Computed values

Crystal; Space group; Theory; Energy given off on taking up solid Si [eV per Si atom]; Mass that the first step takes up as Si [%]
Ba2GdNbO6; I4/m; r2SCAN meta-GGA; 1.30; 4.8
brookite titanium(IV) oxide; -; r2SCAN meta-GGA; 1.03; 5.3